First-principles data

1. Pd6Ge2Sb [P-62m, No. 189]: MS0 (remark: doubtful: it includes the strain energy of another functional's geometry) ΔHf -0.56 eV per atom
2. RhAuIn4 [P4/mmm], (101) surface, 14.8 Å film: HSE06 theoretical VBM–CBM gap 0.00 eV
3. Sr2ZnS3 [Pnma], Cd substituting for Zn, 1 in 8: r2SCAN theoretical largest gap near EF 2.811 eV, theoretical HOMO-LUMO gap 2.811 eV
4. Ta2W3S10 [Cm, No. 8], freestanding sheet, 1 monolayer: PET-MAD-S 1.6 (machine-learned potential) (remark: doubtful: it includes the strain energy of another functional's geometry) ΔHf -1.05 eV per atom